At the GGA-PBEsol level, TaRu3Ge2 [P4/mmm] (under uniaxial strain of +0.8% in the [001] direction) shows a calculated band gap of 0.0 eV.